When Al3ZnMg3Ge2 (P-62m) is calculated with r2SCAN-L, the mean density of states in a window of roughly ±0.2 eV centred on E_F is 0.232 states/eV per atom. We ran r2SCAN+D3(BJ) on a neutral Cu interstitial defect in VKS2O8 (C2/m) (36-site supercell, all Δμ = 0 relative to the elemental phases) (remark: doubtful: it includes the strain energy of another functional's geometry) and found that its formation energy is 1.92 eV. We ran HSE on an Ag dopant on a Ti site (site 1 of 8) in TaTi2 (P21/m) (sublattice concentration 1/32) and found that its mean density of states in a window of roughly ±0.4 eV centred on E_F is 0.825 states/eV per atom. We ran rVV10 on neutral antisite Sn on the Se sublattice (site 3 of 8) in PtSn2TiSe8 (P1) (24-atom supercell) and found that its mean radial shift ⟨Δr⟩ of the defect's first neighbours (negative if inward) is 0.151 angstrom and its largest displacement magnitude among host-lattice atoms is 0.372 angstrom. We ran r²SCAN on the (100) surface of V7Mo2 (C2/m) (17.9 Å film) and found that its work function is 3.79 eV. When a neutral Li-site vacancy in ordered Cs1.5Li1.5As (R-3m) (32-atom supercell) is calculated with HSE, the net spin magnetic moment per cell is 1 μ_B and the largest on-site spin moment is 0.204 μ_B. When a neutral Pt-site vacancy in SnPt2MgSr (I-4m2) (25-site supercell, all Δμ = 0 relative to the elemental phases) is calculated with r2SCAN+SOC (remark: doubtful: it includes the strain energy of another functional's geometry), the formation energy is 2.09 eV. We ran PET-OMat-S+D3(BJ) (machine-learned potential) on InGeTe3 (P-31m) and found that its cell volume per atom is 31.2 Å³ per atom. When neutral antisite Pd on the Ca sublattice in AuPd3Ca2Si4 (P-4m2) (30-atom supercell) is calculated with GGA-PBEsol, the mean density of states in a window of roughly ±0.4 eV centred on E_F is 0.447 states/eV per atom. We ran HSE on In substituting for Cd (next to 4 S) in CdZn2S2Se (Cm) (1 in 6) and found that its calculated max. energy gap near E_F is 1.807 eV and its calculated energy gap between occupied and unoccupied states is 0.000 eV. We ran HSE on HgAg2SiOTe3 (Cm) and found that its a-axis length is 9.393 angstrom, its b-axis length is 8.569 angstrom, its unit cell dimension c is 7.160 angstrom, its theoretical density is 6.080 g/cm3, its average distance from each atom to its closest neighbor is 2.292 angstrom and its angle β between the conventional lattice vectors a and c is 126.9 degrees. We ran HSE on Bi3Ca3As2PSe2S (P1) and found that its cell volume per atom is 26.3 Å³ per atom. We ran HISS on the (110) surface of Sn3CdTe4 (P4/mmm) (6.2 Å thick film) (remark: doubtful) and found that its EA is 3.97 eV. We ran GGA-PBEsol on Y4SiAs2Se (I-4m2) and found that its cell volume per atom is 23.6 Å³ per atom. When the (110) surface of ordered PbS0.6Se0.4 (I4/mmm) (12.0 Å thick film) is calculated with r2SCAN+rVV10, the specific surface energy is 0.33 J m⁻². When ordered Ba2Zn0.5Hg0.5As0.5P1.5 (P1) is calculated with GGA-PBEsol, the average bond length from Zn to its 4 closest atoms is 2.627 angstrom. When a Re dopant on a Nb site in B-Nb2O5 (sublattice concentration 1/8) is calculated with GGA-PBEsol (remark: doubtful: two programs disagree under PBEsol), the largest on-site spin moment is 0.577 μ_B. We ran GGA-PBEsol on Ni7Mo (Amm2) and found that its cell volume per atom is 10.9 Å³ per atom. We ran HSE on a neutral vanadium-site vacancy in V2AlTiC4 (P-1) (32-site supercell, all Δμ = 0 relative to the elemental phases) (remark: doubtful: it includes the strain energy of another functional's geometry) and found that its formation energy is 7.51 eV. We ran PET-OMat-S+D3(BJ) (machine-learned potential) on a neutral Sr vacancy (site 1 of 2) in Sr8AuP5 (I-4) (28-atom cell, from the pure elements) and found that its formation energy is 3.91 eV. We ran r2SCAN+rVV10 on the (010) surface of Ag2MnCr2S6 (C2/m) (15.4 Å film) and found that its EA is 4.99 eV. We ran optB88-vdW on a Ga dopant on an Al site in AlTiN2 (I-42d) (sublattice concentration 1/8) and found that its mean density of states in a window of roughly ±0.4 eV centred on E_F is 0.569 states/eV per atom. We ran r2SCAN+rVV10 on MoPbCaO5 (Imm2) and found that its cell volume per atom is 17.3 Å³ per atom. When the (110) surface of Al2GeTe (I-42d) (14.8 Å film) is calculated with PBEsol+D3, the EA is 4.40 eV. We ran HSE12 on a (001) surface slab of Nb2Ta (~10 Å thick, outermost Nb replaced by Ni) and found that its work function is 4.59 eV. We ran GGA-PBEsol on SnCa6SiNF (F-43m) (remark: doubtful: the cell and its end members may not have kept one structure) and found that its energy relative to the composition-weighted average of Ca6Sn2NF and Ca6Si2NF in their Fm-3m forms is 5.208 meV atom⁻¹. When H substituting for N in theta-TaN (P-6m2) (5.56% H) is calculated with HSE12, the mean density of states in a window of roughly ±0.4 eV centred on E_F is 0.158 states/eV per atom. When Ga substituting for In in Ti2InN (R-3m) (1 in 7) is calculated with DFT-LDA, the mean density of states in a window of roughly ±0.4 eV centred on E_F is 0.554 states/eV per atom. When Mg2BaPNO8 (P3) is calculated with vdW-DF3-opt2 (remark: doubtful), the directionally averaged hole effective mass (harmonic mean) is 2.958 m₀. When a Bi dopant on a Si site in InLa2Si2 (P4/mbm) (sublattice concentration 1/12) is calculated with HSE, the mean density of states in a window of roughly ±0.4 eV centred on E_F is 0.367 states/eV per atom. We ran r2SCAN+rVV10 on RhMg2Si (P63/mmc) and found that its cell volume per atom is 16.6 Å³ per atom. We ran HSE on a Sb dopant on a Ca site in Lu2CaO4 (Cmcm) (sublattice concentration 1/4) and found that its calculated max. energy gap near E_F is 2.326 eV, its calculated energy gap between occupied and unoccupied states is 1.659 eV, its net spin magnetic moment per cell is 1 μ_B and its largest on-site spin moment is 0.178 μ_B.